DFT results

Crystal  Space group  Functional  Calculated electronic band gap [eV]
SnSiO4  I4_1md  DFT-PBE  2.12